Simulation summary

Crystal	Symmetry	System	Theory	Result
CdZnSe2	C2	Cl_Se (next to 1 Cd and 3 Zn), on 1 of 18 sublattice sites	r2SCAN meta-GGA	unit-cell edge length a 5.918 Å; b 17.82 Å; c 5.908 Å; avg. dopant–NN distance (4 neighbors) 2.682 Å; change in average atomic volume 1.303 %
MgPdAu6(100) surface	I4/mmm	slab thickness = 10.0 Å	BEEF-vdW	work function Φ 4.96 eV
MoO2Cl2 (molybdenum(VI) dichloride dioxide)	Pmc21	two-dimensional structure, 1L	rVV10	computed Eg 2.11 eV
Be2SnGeP4	I-4	-	GGA-PBEsol	θD from elastic constants 485.0 K
LaFe2Si	-	(11-20) film, about 8 Å thick (on the ordered crystal's own axes), with Os for the outermost Fe	HSE12s	computed Eg 0.00 eV
LaGe5	Immm	Al substituting for Ge (10-fold site), 1 in 20	r2SCAN meta-GGA	substitution energy -0.14 eV
HfZr2Ti4N7	R3m	B substituting for N (site 7 of 7), 4.76% B	r²SCAN+SOC	N(E) within ~0.4 eV of EF 0.361 states/eV per atom
Zr2Al3	Fdd2	-	r2SCAN meta-GGA	N(E) within ~0.2 eV of EF 0.519 states/eV per atom
Ga5PSb4	Imm2	-	HSE06 hybrid DFT	computed Eg 0.68 eV
AlB2-type HfB2	P6/mmm	Ir substituting for Hf, 1 in 8	HSE06 hybrid DFT	N(E) within ~0.4 eV of EF 0.157 states/eV per atom
Hf2N (dihafnium nitride)	Pnnm	(001) slab, slab thickness = 6.4 Å	HISS+SOC	N(E) within ~0.2 eV of EF 0.569 states/eV per atom
Mn2Fe2PdNi3(110) surface	P4/mmm	slab thickness = 7.5 Å	r2SCAN meta-GGA	N(E) within ~0.2 eV of EF 0.519 states/eV per atom; spin polarization near the Fermi level -49.36 %; largest local magnetic moment (spin contribution) 4.101 μB